Computed values

Task: estimate the DFT (r2SCAN) result for AgBiO2 in C2/c.
Answer: computed least direct gap 1.87 eV

Q: What does r²SCAN+U give for LiFeCr2O8 in C2/m?
A: The density is 3.42 g/cm³.

Task: estimate the DFT (r2SCAN) result for CeOF2 in Pna21.
Answer: volume 13.1 Å³ per atom

Q: What does DFT (r2SCAN) give for CdCO3 in R3m?
A: The density is 5.21 g/cm³, the energy above competing phases is 151 meV/atom and the cohesive energy is 4.80 eV/atom.
When CdCO3 (hexagonal, R-3c) is measured, the density is 5.026 g/cm³.

Task: estimate the DFT (r2SCAN) result for PdTa2Se5 in C2/m.
Answer: density 8.21 g/cm³, energy above competing phases 19 meV/atom, cohesive energy 4.89 eV/atom and states at Fermi level 0.34 per eV per atom

Q: What does DFT (PBE) give for LuAlO3 in Pnma?
A: The density is 8.12 g/cm³ and the cohesive energy is 6.65 eV/atom.
In the lab, it shows a density of 8.4 g/cm³ (298 K, Ce-activated).

Q: What does DFT (r2SCAN) give for CdCo2Mn3O8 in C2/m?
A: The largest atomic moment is 3.25 μB, the magnetisation is 0.38 T and the lead of parallel spins over the best other order is -96 meV per magnetic atom.

Q: What does PBEsol, from the elastic constants give for CsRbSe in P4/nmm?
A: The longitudinal sound speed of a polycrystal is 2.49 km/s, the shear sound speed of a polycrystal is 1.30 km/s and the Debye temperature from the elastic constants is 122 K.

Q: What does DFT (r2SCAN) give for Fe3IrO6 in Pc?
A: The computed band gap is 0.58 eV.

Q: What does DFT (r2SCAN) give for RbNaP2O6 in C2?
A: The formation energy is -2.41 eV per atom.

Q: What does r²SCAN+rVV10 give for RaS·8H2O in P4?
A: The density is 2.74 g/cm³, the energy above competing phases is 30 meV/atom and the cohesive energy is 3.64 eV/atom.

Q: What does DFT (PBE) give for LiMg2Ni3 in R-3m?
A: The net magnetic moment is 0.00 μB per atom.